First-principles data

amorphous oxide of In and Ga in the atomic ratio 1:5, O atom (bonded to 3 Ga; 2.26 Å from the defect) at an O vacancy with one H 4.1 Å away (charge +1; as H on metal; the missing O was bonded to 3 Ga; the metals nearest to the vacant site are Ga at 2.2 Å, Ga at 2.6 Å, Ga at 2.9 Å, Ga at 3.1 Å and Ga at 3.1 Å) | r2SCAN meta-GGA (remark: not checked against measurements; a learned potential made the glass; without the cell's charged background, about 0.2 eV higher per unit of positive charge; with the core hole its sign may differ) | ΔE$_B$(O 1s, initial state) with respect to the pristine-film O average: 0.11 eV | O 1s BE shift (initial state only, same atom, defective minus pristine): -0.60 eV
O vacancy near the SiO$_2$ interface on the polar faces of 4H-SiC (model 3), 0.6 Å into the amorphous SiO2 from interface 2, the C face, (000-1), of 4H-SiC against SiO2, total charge +1, reaction: among the atoms of Si-H-C, a step that breaks C-H and Si-H and forms C-Si and O-H | r2SCAN + harmonic transition-state theory (remark: one path at one site in one model; a more direct path may be much lower; the reactants have a lower arrangement; only H's modes are counted; no tunnelling; not checked against measurements) | H/D KIE for the forward step at 125 °C: 3.0 | H/D KIE for the forward step at 400 °C: 2.0
wurtzite AlN (P63mc), Sc on Al's site next to a vacancy of N, charge +2, spin 1/2, about Cs symmetry, nucleus: Sc with 3 N at 2.01 to 2.06 Å, part of the defect and with the most spin | PBEsol on HSE06 geometries | N↑ − N↓ in the atom's Voronoi cell: 0.236 electrons
rutile SnO$_2$, substitutional Pd on the Sn site, charge +1, spin 1/2, about C2v symmetry, nucleus: Sn with 6 O at 2.06 to 2.09 Å, 4.87 Å from the atom with the most spin, mean of 4 alike | r2SCAN on HSE06 geometries (remark: the isotropic part lacks core polarization) | isotropic ¹¹⁹Sn hyperfine coupling constant A$_{iso}$: 13.9 MHz | anisotropic ¹¹⁹Sn hyperfine coupling constant b (A∥ = a + 2b): -0.15 MHz
2H-WSe2 (P63/mmc), vacancy of Se, net spin 0 μB at charge 0 and 1 μB at charge -1 | HISS (remark: from an extrapolated curve; such barriers missed their lab check, and real ones can be far lower) | classical e⁻ capture barrier (CCD curve crossing, q$_{initial}$ = 0): 0.23 eV
the reaction Si2Cl6* → 2 SiCl3* on Si-terminated NiSi2(111) precovered with 15.6 Ni per nm², 1.15 nm² cell | optB88-vdW//rev-vdW-DF2 (remark: not checked against measurements) | reaction energy with each species adsorbed separately: -2.35 eV
amorphous Ga-Zn oxide (Ga:Zn = 1:5), O atom (bonded to 3 Zn; to 4 Zn without the defect; 3.32 Å from the defect) at interstitial H (charge -1; as H on metal; nearest metals Zn at 1.7 Å, Zn at 1.7 Å, Ga at 2.9 Å, Zn at 3.2 Å and Zn at 3.2 Å) | r2SCAN meta-GGA (remark: such values missed their lab check; a learned potential made the glass; usually not the lowest form at this charge) | ¹⁷O quadrupole coupling C_Q (eQV_zz/h): 4.13 MHz | η$_Q$: 0.32
cubic Sc$_2$O$_3$, substitutional Pt on the Sc site, on the 24d site with 6 O neighbours at a mean 2.12 Å | HSE06 hybrid DFT | d$_{NN}$(Pt–O) at q = +3: 1.88 Å | Pt dopant offset from the lattice site at q = +3: 0.00 Å | d$_{NN}$(Pt–O) at q = +2: 1.96 Å | Pt dopant offset from the lattice site at q = +2: 0.03 Å | d$_{NN}$(Pt–O) at q = +1: 2.03 Å | Pt dopant offset from the lattice site at q = +1: 0.06 Å
O diffusion along the coincidence interface of Cu(111) with N-terminated WC-type TaN(0001), matched at 4:3 surface cells, rotated by 30°, TaN strained by -0.6% and -0.6% | DFT (PBEsol) (remark: the same calculation in r2SCAN missed its lab check; an idealized interface) | energy barrier for interstitial oxygen migration parallel to [-101]: 0.63 eV | energy barrier for interstitial oxygen migration parallel to [1-21]: 0.63 eV
underdense amorphous InGaZnO$_4$ of density 5.53 g/cm³, In atom (bonded to 5 O; to 4 O without the defect; 3.46 Å from the defect) at an O vacancy holding one H (charge -1; as H on metal; the missing O was bonded to 3 In and 1 Zn; nearest metals Zn at 2.1 Å, In at 2.3 Å, In at 2.5 Å, In at 2.5 Å and In at 2.8 Å) | HSE06 on r2SCAN geometries (remark: such values missed their lab check, which had only other elements; a learned potential made the glass; it may ionize in a larger cell; metals trap two of the electrons, and in HSE06 such forms are almost never as stable as charge +1) | C_Q (e²qQ/h) of ¹¹⁵In: -190 MHz
the product complex of the gas-phase ligand exchange PtCl2(CO)2 + In(CH3)3 → Pt(CH3)Cl(CO)2 + In(CH3)2Cl, singlet | ωB97X-D3(BJ) | molar entropy at 298 K and 1 bar referenced to the isolated reactants: -174.1 J/(mol K) | r(Cl–In) for the extra bond linking the two reactants: 2.68 Å | Cl-In Mayer bond order (extra bond between the reactants): 0.32 | Hirshfeld charge of the first reactant fragment: -0.02 e
one Pb atom on free-standing monolayer 1H-MoS2 with Nb in place of one Mo | RPBE on r2SCAN+rVV10 geometries (remark: the same calculation in r2SCAN+rVV10 missed its lab check) | adsorption energy at the most stable site, relative to the isolated atom (positive = bound): 1.97 eV | transition-state energy for penetration relative to the free atom: 6.40 eV | most favorable site energy, adatom on the perfect sheet as reference: -1.37 eV | energy of the penetration transition state referenced to the adatom on the pristine sheet: 6.99 eV
8-formula-unit perovskite SrZrO$_3$ cell containing 1 N and 1 F in place of O atoms, lowest arrangement found, stress-free, space group P1 | r2SCAN+rVV10 (remark: not checked against measurements) | average length of the bonds to strontium: 2.673 Å | shortest Sr bond length: 2.481 Å | CN_eff(Sr): 7.8 | greatest distance of any Sr atom from its ideal site: 0.23 Å | average length of the bonds to zirconium: 2.098 Å | shortest Zr bond length: 1.979 Å
O-atom transfer Ru(CO)$_3$(g) + N$_2$O(g) → RuO(CO)$_3$(g) + N$_2$(g) | ωB97X-D3(BJ) | ΔS of reaction at 1 bar and 298 K: -5.9 J/(mol K) | reaction zero-point energy change ΔE$_{ZPE}$: -6.5 kJ mol⁻¹
diamond cubic Si, Ga substitutional next to a Pt substitutional, in its lowest form at each charge | r2SCAN meta-GGA | minimum principal component of the elastic dipole tensor for q = 0 (positive = expansive): -2.5 eV | second-largest principal component of the elastic dipole tensor for charge state 0 (positive if the defect expands the lattice): -1.1 eV | largest principal value of the elastic dipole tensor in charge state 0 (positive for lattice expansion): 7.0 eV
ferroelectric o-phase (Pca21) Hf$_{0.5}$Zr$_{0.5}$O$_2$ (111) layer between two grounded Ru (0001) contacts, 6 cation planes thick, ordered alloy, hcp Ru strained to fit the film, abrupt single-domain model, polarization counted from cubic fluorite, with Pt in place of the metal of the electrode's first plane at its top interface, polarized toward the top interface, at the interface that the polarization points toward | r2SCAN+rVV10 (remark: not checked against measurements) | out-of-plane separation Δz between the film's outermost cations and the electrode's terminating plane: 2.84 Å | vertical buckling in the electrode's terminating layer at the interface: 0.21 Å | area-normalized Bader charge of the adjacent half-electrode: -1.43 e/nm² | average Bader charge of the film's outermost O atoms: -1.26 e | furthest extent of the film's oxygen beyond its last cation layer towards the electrode: 0.80 Å
monoclinic Ga$_2$O$_3$, substitutional C on the O site next to substitutional S on the O site, charge +1, spin 1/2, on the O site with 3 Ga at a mean 1.91 Å and the O site with 3 Ga at a mean 1.91 Å, about C1 symmetry, nucleus: C with 1 S at 1.75 Å and 2 Ga at 1.94 to 2.02 Å, part of the defect and with the most spin | r2SCAN on HSE06 geometries (remark: this charge is never the stable one) | N↑ − N↓ in the atom's Voronoi cell: 0.650 electrons
interface between SiO$_2$ and Si(001) in model 4, Si dangling bond (backed by three Si, a centre of the Pb family) near the interface, 1.3 Å into the Si from interface 1, total charge 0, reaction: Si• + H2 → Si-H + H | LC-ωPBE (remark: one path at one site in one model; the same calculation in HSE06 missed its lab check) | ΔE of reaction, isolated reactants to isolated products: 1.00 eV
α-cristobalite SiO$_2$(101) at 4.9 NH$_2$/nm², etch step (*O)SiF3 + HF(g) + NH3(g) → *OH + NH3(g) + SiF4(g) (HF breaking the last Si-O back bond, with NH3 as the proton's relay; once the site has reacted with 2 HF), 1.63 nm² cell | r2SCAN+rVV10 (remark: this method missed its lab check on barriers; a better way to the gas may need less; the surface is metastable, as it has a lower form) | overall activation barrier including desorption (largest uphill energy difference from any state to a later one): 1.94 eV
W substituting for Al at the coincidence interface of NiAl(110) with N-terminated wurtzite AlN(000-1), one solute atom per 0.93 nm², matched at 8:11 surface cells, rotated by 12.4°, AlN strained by 3.7% and -2.7% | DFT (PBEsol) (remark: the same calculation in r2SCAN missed its lab check; an idealized interface, with no sites tried inside the AlN; the conductor would break within itself first) | solute-induced change in the work of separation per solute atom in the Rice-Wang model, solute on the NiAl side after fracture (negative = embrittling): -0.02 eV
zinc-blende GaP (No. 216), substitutional O on the P site next to a missing Ga atom, charge 0, spin 1, about C3v symmetry, nucleus: P with 3 Ga at 2.34 to 2.36 Å, with the most spin, mean of 3 alike | r2SCAN on HSE06 geometries (remark: the isotropic part lacks core polarization) | ³¹P Fermi contact hyperfine constant: 263 MHz | ³¹P anisotropic hyperfine coupling constant b (A∥ = a + 2b): 70.9 MHz
8-formula-unit perovskite CaTiO$_3$ cell containing 2 Gd in place of Ca and 1 vacant Ca site, lowest arrangement found, stress-free, space group Pm, pseudocubic axes a ≤ b ≤ c | r2SCAN+rVV10 (remark: this method missed its lab check; the perovskite cell's tilts and polarity may come from its cation order; the cell is polar, so this may be a frozen ferroelectric's response) | soft-mode frequency (E ∥ a): 130 1/cm | frequency of the b-polarised soft phonon: 108 1/cm | soft-mode wavenumber along c: 223 1/cm | relative contribution of the soft mode to the lattice dielectric constant along a: 0.15 | soft-mode fraction of the ionic dielectric tensor component ε$_{ion}$,bb: 0.17 | ratio of the soft-mode dielectric strength to the ionic permittivity along c: 0.30
m-HfO$_2$, substitutional Ba on the Hf site next to substitutional Ta on the Hf site, net spin 0 μB at charge -1 and 1 μB at charge -2 | DD-r2SCAN | (2−/−) CTL above the VBM: 5.40 eV | (2−/−) CTL below the CBM: 1.18 eV
aqueous-phase scission of the Si-N linkage of the cluster Si(OH)F$_2$-NHSiH$_3$ (model for Si3N4) by HO$_2$⁻, keeping the anion's O-O bond unbroken, 3 further explicit waters, etchant at 1 mol/L, associative path | LC-ωPBE-D3(BJ)/SMD//B3LYP-D4 (remark: this method missed its lab check; the change with temperature is unreliable; a deeper minimum may come first, from which it would be higher; ωB97M-V's Si-N barriers are far below those from measured etch rates) | log10 of the reaction rate per bond in 1/s from the Eyring equation at 80 °C with 1 M etchant: 6.1
HfZrO$_4$ (No. 7), substitutional Mg on the Hf site next to substitutional W on the Hf site, polar orthorhombic phase, Hf and Zr in alternate (001) planes, charge +1, spin 1/2, about C1 symmetry, nucleus: O with 2 Zr at 2.06 to 2.18 Å, 1 Hf at 2.07 Å and 1 Mg at 2.38 Å, 2.81 Å from the atom with the most spin | DD-PBE0 on HSE06 geometries | isotropic hyperfine interaction with the oxygen-17 nucleus: -5.47 MHz | ¹⁷O anisotropic hfi parameter (A∥ − a)/2: -4.34 MHz | electric quadrupole interaction constant eQV_zz/h of O-17: -1.25 MHz | N↑ − N↓ in the atom's Voronoi cell: 0.023 electrons
amorphous oxide with a metal composition of In:Ga:Zn = 2:3:1, In atom (bonded to 5 O; 2.66 Å from the defect) at interstitial H (charge +1; as a hydroxyl; nearest metals Ga at 2.5 Å, In at 2.7 Å, In at 2.9 Å, Zn at 3.1 Å and Ga at 3.1 Å) | HSE06 on r2SCAN geometries (remark: such values missed their lab check, which had only other elements; a learned potential made the glass; the sign means little, as η is near 1) | C_Q (e²qQ/h) of ¹¹⁵In: -183 MHz
gaseous InCl(NEt2), name: chloro(diethylamido)indium | G0W0@ωB97X-D3(BJ)//ωB97X-D3(BJ) (remark: not checked against measurements) | ionization energy of occupied level 19, counted from the highest, degenerate levels grouped: 19.4 eV | ionization energy of occupied level 20, counted from the highest, degenerate levels grouped: 19.9 eV | ionization energy of occupied level 21, counted from the highest, degenerate levels grouped: 20.8 eV | ionization energy of occupied level 22, counted from the highest, degenerate levels grouped: 22.7 eV | ionization energy of occupied level 23, counted from the highest, degenerate levels grouped: 23.2 eV | ionization energy of occupied level 24, counted from the highest, degenerate levels grouped: 23.6 eV
cubic InP (No. 216), substitutional Cd on the In site next to antisite P on the In sublattice, charge -1, C1 symmetry, local vibrational mode: the 9th highest of 10, in a phonon gap | r2SCAN meta-GGA (remark: its lab check passed, but had no case like this) | mode frequency (harmonic): 213 1/cm
amorphous oxide of In and Ga in the atomic ratio 1:2, O atom (bonded to 3 Ga; 2.84 Å from the defect) at an O vacancy (charge +2; the missing O was bonded to 3 Ga; nearest metals Ga at 1.9 Å, Ga at 2.1 Å, Ga at 2.4 Å, Ga at 3.1 Å and In at 3.3 Å) | HSE06 on r2SCAN geometries (remark: such values missed their lab check; a learned potential made the glass) | ¹⁷O quadrupole coupling C_Q (eQV_zz/h): 6.61 MHz
3C-SiC (F-43m) with O on 6.25% of the Si sites (3.0×10²¹ cm⁻³), periodic array of neutral dopants, at the undoped r2SCAN lattice, site symmetry mm2, no spin-orbit coupling | r2SCAN meta-GGA (remark: not checked against measurements) | computed mean in-gap impurity-band position ⟨E$_{IB}$⟩ − E$_{VBM}$ (minority spin): 1.66 eV | computed E$_{min}$ − E$_V$ for the minority-spin impurity band in the band gap: 1.36 eV | computed energy from the top of the valence band to the top of the minority-spin impurity band within the bandgap: 1.84 eV | degree of filling of the minority-spin dopant band in the forbidden gap: 0.0 % | O contribution to the minority-spin impurity band in the band gap: 9 % | weight of the minority-spin in-gap impurity band on the neighbors of O: 45 %
diffusion of the interstitial F along the (131) twin boundary in C54 TiSi$_2$, with a the shortest axis and c the longest | r2SCAN meta-GGA (remark: not checked against measurements; some host atoms leave their sites in the lowest form) | excess migration barrier over bulk for the easiest direction: 0.73 eV | migration barrier in the easiest direction minus the bulk's, plus the segregation energy: -0.28 eV
gaseous AlH2(OiPr), name: dihydrido(isopropoxo)aluminium | binary-encounter-Bethe (BEB) theory on G0W0 levels//ωB97X-D3(BJ) (remark: not checked against measurements) | peak position of the electron-impact ionization cross section: 72 eV